* Al3SbAs2 (space group P3m1): GW (G0W0 from PBE) computed smallest direct gap 1.319 eV
* Rb2PdF6 (space group Fm-3m), -3% biaxial strain in the (001) plane: GGA-PBEsol lowest optical phonon at the zone centre (negative if imaginary) 56.50 cm⁻¹, mean electronic relative permittivity 2.398, long-wavelength refractive index (mean over directions) 1.548, birefringence (extraordinary less ordinary index) 0.000
* pyrite-type platinum dibismuthide (space group Pa-3, #205): LAK density of states within about 0.4 eV of the Fermi level 0.372 states/eV per atom, energy relative to the P31m structure -21.54 meV/atom
* Sn₃S₄Se₂, free-standing 2D crystal: GGA-PBEsol (remark: doubtful) mean electron effective mass 0.34 electron masses